RPBE predicts that the Pd₅B₂ (1 0 0) surface (C2/c) (remark: on (100), next to B and Pd) has a RPBE activation energy for O₂* dissociation of 0.258 eV and a RPBE dissociative adsorption energy of O₂ (adjacent fragments) of -2.85 eV.
r2SCAN+rVV10 gives the NbPtTe₅ (0 1 0) surface (Cmcm) a surface energy γ of 0.18 J/m2.
r2SCAN meta-GGA predicts that Ba₄AuSn₁₁O₁₆ (P1) has a V/N of 19.7 Å3/atom.
r2SCAN meta-GGA gives SrCaZn₂As₃ (C2/m) a B0 of 58 GPa.
r2SCAN meta-GGA gives CaNbB₄ (Pbam) (rich: B) a surface formation energy of the most favourable termination of the easiest face at the B-rich extreme of 0.82 J/m2 and a WF of the most easily formed facet in its most stable termination at the boron-rich chemical potential limit of 2.69 eV.
r2SCAN meta-GGA predicts that the ScNbB₃ (1 5 1) surface (Cmcm) has a work function of 3.67 eV.
r2SCAN+rVV10 predicts that Cs₂SnAs₂ (Ibam) has a mass density of 4.52 g/cm3, an energy relative to the most stable decomposition products of -42 meV/atom and a cohesive energy of 2.83 eV atom⁻¹.
DFT (PBEsol) gives scandium monogermanide (ScGe) (Cmcm) a calculated electronic band gap of 0.00 eV.
r2SCAN meta-GGA gives the (0001) facet of germanium nitride (Ge₃N₄) (P31c) (remark: about 0.3 eV less on a face of like energy) a semi-local DFT electron affinity (EA) of 4.08 eV and an E_vac − E_VBM (semilocal DFT) of 6.89 eV.
G0W0@r2SCAN gives defect chalcopyrite CdGa2S4 (I-4) a calculated Eg^QP (G₀W₀) of 3.78 eV. As measured, it has a band gap of 3.4 eV (indirect, optical absorption).
r2SCAN meta-GGA predicts that CaMg₃O₄ (Cmmm) has an elongation of the equilibrium morphology of 1.08, an equilibrium crystal shape (ECS) flatness of 1.003, a surface area fraction of the dominant form on the equilibrium crystal shape of 68 %, a weighted surface energy of the Wulff shape of 0.86 J/m2, a formation energy of a 5 nm nanoparticle of -2.854 eV atom⁻¹ and an ECS sphericity of 0.81.
r2SCAN meta-GGA predicts that the La₈LuSc₇O₂₄ (2 0 1) surface (P1̄) has a surface energy γ of 1.23 J/m2.